DFT results

compound, space group, case, theory, remark, result
low-density amorphous InGaZnO₄ (5.53 g/cm³), -, "O atom (bonded to 2 In and 1 Ga; 2.78 Å from the defect) at interstitial H (charge -1; as H on metal; nearest metals In at 1.9 Å, In at 2.0 Å, In at 3.6 Å, In at 3.7 Å and In at 3.7 Å)", r2SCAN, "not checked against measurements; a learned potential made the glass; usually not the lowest form at this charge; without the cell's charged background, about 0.2 eV higher per unit of positive charge; with the core hole its sign may differ", initial-state chemical shift of the O 1s binding energy from its mean in the defect-free film -0.59 eV; initial-state oxygen 1s core-electron binding energy minus that of the same atom without the defect -0.31 eV
orthorhombic ScPtGe, No. 62, "DFT-r2SCAN optimised structure, b0 < a0 < c0", HSE06, -, "ballistic-limit conductance per cross-sectional area, current crossing the (001) plane 0.281 ×10¹⁵ S/m²; ballistic-limit conductance per cross-sectional area, current crossing the (100) plane 0.370 ×10¹⁵ S/m²; ballistic-limit conductance per cross-sectional area, current crossing the (010) plane 0.560 ×10¹⁵ S/m²; ballistic-limit conductance per cross-sectional area, current crossing the (110) plane 0.502 ×10¹⁵ S/m²; ballistic-limit conductance per cross-sectional area, current crossing the (101) plane 0.343 ×10¹⁵ S/m²; ballistic-limit conductance per cross-sectional area, current crossing the (011) plane 0.514 ×10¹⁵ S/m²"
MgPd2, Pnma, "r2SCAN structure, axes b < a < c", HSE06, -, "ballistic-limit conductance per cross-sectional area, current crossing the (001) plane 0.464 ×10¹⁵ S/m²; ballistic-limit conductance per cross-sectional area, current crossing the (100) plane 0.468 ×10¹⁵ S/m²; ballistic-limit conductance per cross-sectional area, current crossing the (010) plane 0.284 ×10¹⁵ S/m²; ballistic-limit conductance per cross-sectional area, current crossing the (110) plane 0.383 ×10¹⁵ S/m²; ballistic-limit conductance per cross-sectional area, current crossing the (101) plane 0.473 ×10¹⁵ S/m²; ballistic-limit conductance per cross-sectional area, current crossing the (011) plane 0.336 ×10¹⁵ S/m²"
beta-moly disilicide, -, "Sn_Si center, each chemical potential set to the energy per atom of the pure element", rev-vdW-DF2 with HSE06 band edges, an unsure finite-size correction; not checked against measurements, energy of defect formation with the Fermi level at the gap centre 2.18 eV; ground-state defect charge for EF − EV = Eg/2 0.00 e
c-boron nitride, -, "N_B center, charge +2, atom: B with 4 N at 1.54 to 1.63 Å, 2.6 Å from the defect", r2SCAN, -, ground-state partial charge on boron from Bader analysis 2.20 e; defect-induced change in the Bader charge on boron 0.01 e
polar Pca2₁ HfO₂ containing Sc on 6.25% of cation sites together with compensating O-site vacancies on 1.56% of O sites, -, "(001)-oriented film, ε = +1% (biaxial), one Hf₃₀Sc₂O₆₃ special quasirandom structure, monodomain, x1 along the long cell axis, x3 along P referenced to fluorite", PBEsol, not checked against measurements, piezoelectric tensor element e33 -1.50 C/m²; piezoelectric tensor element e31 -1.86 C/m²; piezoelectric tensor element e32 -1.40 C/m²; piezoelectric tensor element e15 -0.34 C/m²; piezoelectric tensor element e24 0.57 C/m²
cubic iridium, No. 225, Hf impurity, optB86b-vdW on r2SCAN geometries, the same calculation in r2SCAN missed its lab check on differences between solutes, "equilibrium activation energy for diffusion by the vacancy mechanism, relative to its most stable site 4.21 eV"
Ru(0001) slab with an ordered (2×2) overlayer of O adatoms in threefold hcp positions (¼ monolayer), -, "S atom (in F3S, which has no bond to the surface; bonded to 3 F) of reacted SF6 (split into F3S (with no bond to the surface) and 3 × F (on Ru)), 0.99 nm⁻² coverage", r2SCAN ΔSCF on r2SCAN+rVV10 geometries, not checked against measurements; other products may be lower, "initial-state (IS) shift of the S 2p3/2 core-electron binding energy from that of S attached to 6 F in gaseous SF₆, corrected by adding the adsorbate-free surface's work function -3.08 eV"
Sb in place of one Si atom in the top plane of the Ru/Si-terminated CsCl-type RuSi(110) surface, -, Sb displaced from the lattice site after relaxation, rev-vdW-DF2, -, Sb height above the topmost atoms of the clean surface 0.86 Å; Sb displacement from the ideal lattice site 0.86 Å; shortest d(Sb–Ru) 2.75 Å; shortest d(Sb–Si) 3.05 Å; QTAIM charge of Sb 0.26 e; max. host atom displacement 0.08 Å
amorphous TiO₂ surface bearing 4.1 OH groups per nm², -, "reaction O-H* + MoCp2H2 → O-MoH(C5H5)2* + H2 (MoCp2H2 = bis(cyclopentadienyl)dihydridomolybdenum), in-plane cell area 1.46 nm², pressure of the gas 10 Pa", transition-state theory on r2SCAN+rVV10, this method missed its lab check on sticking probabilities; one patch of a glass that a learned potential made, "Arrhenius activation energy at 250 °C, relative to the adsorbed state 1.37 eV; log10(ν / s⁻¹) of the reaction out of the adsorbed state at 250 °C 13.7; common logarithm of the forward reaction rate coefficient (per second, from the adsorbed state) at 250 °C 0.5; log10 of the backward rate constant (s⁻¹) at 250 °C 5.8; log10 γ (γ = reaction probability per collision) at 250 °C -5.1"
"dried non-crystalline SiO₂ featuring exposed, strained Si sites and free OH groups at an areal density of 1.4 nm⁻²", -, "reaction HfCp(NMe2)3 → Hf(C5H5)(NMe2)2* + NMe2* (opening one of the surface's Si-O bonds; HfCp(NMe2)3 = (cyclopentadienyl)tris(dimethylamido)hafnium), surface cell area 1.45 nm²", optB88-vdW//r2SCAN+rVV10, r2SCAN+rVV10 missed its lab check on barriers; a lower path may exist; an unconfirmed saddle; one patch of a glass that a learned potential made; the slab has a lower form, ETS − E(separated reactants) -2.36 eV
orthorhombic silicon carbodiimide nitride, No. 41, Mg_Si center, HSE06, the host's gap may be too narrow, charge-state transition level (4+/2+) referenced to the VBM 0.55 eV; charge-state transition level (4+/2+) under the CBM 5.26 eV; charge-state transition level (1−/2−) referenced to the VBM 1.55 eV; charge-state transition level (1−/2−) under the CBM 4.27 eV
decomposition of surface-bound SiHCl₃ to surface-bound SiHCl₂ and chlorine adatom on Mo(321), -, -, harmonic transition-state theory on rev-vdW-DF2, this method missed its lab check on barriers; it probably has a faster way to split; the saddle is mainly another motion than the bond's breaking; further bonds break past the saddle, "lg(k_fwd/s⁻¹) at 200 °C 10.2; lg(k_fwd/s⁻¹) at 300 °C 10.6; lg(k_fwd/s⁻¹) at 400 °C 10.8; log10 of the site-normalized backward rate constant in s⁻¹ at unit coverages, 300 °C -20.5; log10 of the reactive sticking probability at 300 °C 0.0"
gas-phase dissociation GaCl(OEt) → GaCl + OEt, -, -, ωB97M-V//ωB97X-D3(BJ), not checked against measurements; a structure keeps a stray imaginary mode, bond dissociation energy D_0 1.33 eV
V_O + 2 H near the a-Al₂O₃/a-In₃GaZn₂O₈ interface, -, 5.2 Å from interface 1 on the amorphous Al₂O₃ side, HISS, one site in one model; a nearby site is lower; a lower state of another sort isn't counted; a lower structure may be missing; not checked against measurements, "EB (positive = exothermic binding) from 2 atomic H, same charge +2 on both sides of the reaction 5.33 eV; energy released on binding 2 free H atoms, for EF = E_CBM of amorphous In₃GaZn₂O₈ 5.33 eV"
ferroelectric o-phase (Pca21) Hf₀.₅Zr₀.₅O₂ (001) layer between two grounded Mo (110) contacts, -, "8 cation planes thick, ordered alloy, bcc Mo strained to fit the film, abrupt single-domain model, polarization counted from cubic fluorite, with 1/2 O removed and 1/2 F added for each outermost cation at its top interface", RPBE on r2SCAN+rVV10 geometries, "not checked against measurements; such voltages were far off in lab checks, mostly with the wrong sign", built-in potential at zero displacement field (top minus bottom electron barrier) -0.01 V
oxygen vacancy near the a-HfO₂/a-InGaZnO₄ interface, -, "1.5 Å into the amorphous HfO2 from interface 2, total charge 0, reaction: the O vacancy + H2 → 2 H on its cations", r2SCAN+rVV10, one path at one site in one model; not checked against measurements, ETS − EFS 1.02 eV
"Ru_Si in Mo₃Si(110) (Si-terminated, top-plane site)", -, -, rev-vdW-DF2, this method missed its lab check on pure metals, formation energy of substitutional Ru on the Si site (referenced to the elemental solids) 2.34 eV; energy of segregation from the corresponding site 3.2 Å deep to this site (negative if favorable) 0.65 eV
"AlN(10-10), with one OH on each top Al and one H on each top N", -, "etch step *Al + *OH + HCl(g) → *Al-Cl + H2O(g) (HCl turning OH into H2O), 0.93 nm² cell", HSE06-D3(BJ)//r2SCAN+rVV10, "not checked against measurements; the surface is metastable, as it has a lower form", overall reaction energy (isolated reactants to isolated products) -0.29 eV; energy of the adsorbed products relative to the separated reactants -0.79 eV; desorption energy of the gas-phase product 0.50 eV
NiAl(110) (clean surface), -, surface Al atom (bonded to 8 Ni and 6 Al; 2.1 Å below the surface's top heavy atom; one of 8 alike), r2SCAN+rVV10, -, smallest bonded Al–Ni distance 2.38 Å; longest Al-Ni bond distance 2.47 Å; shortest Al–Al bond 2.85 Å; largest bonded Al–Al distance 2.91 Å
the reaction CH3Cl* → CH3* + Cl* on Rh(211), -, -, r2SCAN+rVV10//rev-vdW-DF2, the same calculation in rev-vdW-DF2 missed its lab check; the slab's lower magnetic state isn't used, energy barrier for the surface reaction from the adsorbed initial state 0.56 eV; ETS − E(gas-phase reactant) -0.49 eV
monoclinic hafnium zirconate, No. 7, "C_O center, ordered alloy, lowest-energy configuration for each charge state", HSE06, a charge isn't stable at this strain; not checked against measurements, "change in defect formation energy at +2% biaxial strain in the (001) plane for charge state +2, with the Fermi level at the VBM -146 meV"
the reaction CH3CH* → CH3C* + H* on Al-terminated RuAl(100), -, -, RPBE//rev-vdW-DF2, -, energy barrier for the surface reaction from the adsorbed initial state 1.69 eV
aqueous complexation of the [Zn(H₂PO₄)(H₂O)₅]⁺ cation by the H₂PO₄⁻ anion to produce [Zn(H₂PO₄)₂(H₂O)₃] + 2 H₂O, -, "ligand, in any protonation state: phosphate", r2SCAN-D4/SMD//B3LYP-D4 with no outer waters, the same calculation in ωB97M-V/SMD missed its lab check; the method's mean absolute error on like measurements is 8.8 log units, log stability constant (log₁₀ K) at 25 °C 5.8